Compound  Symmetry  Functional  Extinction coefficient κ of the film at a wavelength of 248 nm  Optical constant n of the film at a wavelength of 248 nm
LaPtAg  Cmcm, No. 63  r2SCAN, with independent particles  2.15  1.77